* [In(C4H4O6)(OH)(H2O)2] (solvent: water), distorted octahedral, singlet, ligand bound by 1 alcohol OH and 2 carboxyl O, protonated at alcohol O and coordinated alcohol O; ligand, in any protonation state: L-tartrate: ωB97M-V/SMD//B3LYP-D4 with no outer waters lowest In–O(carboxyl) Wiberg bond index 0.35, largest Wiberg bond index between In and a carboxyl O of the ligand 0.36, Wiberg bond order from In to the ligand's alcohol OH 0.24, WBO(In–OH) 0.61, lowest In–O(H2O) WBI 0.27, max. WBI(In–OH2) 0.28